Crystal; Symmetry; System; Functional; Remark; Result
ordered LiBeP0.5As0.5; P4mm, No. 99; -; PBEsol+D3; -; orientationally averaged effective hole mass (harmonic average) 0.315 m₀
ScZnAlO4; R3m; -; r2SCAN; -; effective mass of electrons 0.43 m₀
GdSiO; C2/m; +2% uniaxial strain along [11-20], other dimensions held; PBEsol; -; "highest Γ-point phonon frequency of the simulation cell 475.6 cm^-1; maximum site-projected spin moment 6.804 μB; strain energy per atom 4.257 meV per atom; uniaxial stress (tension positive) 3.867 GPa"
strontium pyrovanadate (Sr2V2O7); C2/m, No. 12; -; PET-MAD-S 1.6+D3(BJ) (machine-learned potential); without LO-TO splitting; highest phonon wavenumber at q = 0 (without LO–TO splitting) 905 cm^-1